Compound; Symmetry; Method; Result
Ti₂CoNiSi₂; Amm2, no. 38; MACE-MPA-0 (machine-learned potential); lowest optical phonon at the zone centre (negative if imaginary) 107.8 cm⁻¹
Ca₂H₃AsO₆; P6̄2m, no. 189; r²SCAN+D3(BJ)-ATM; "lowest optical phonon at the zone centre (negative if imaginary) 59.93 cm⁻¹; mean electronic relative permittivity 3.478; long-wavelength refractive index (mean over directions) 1.865"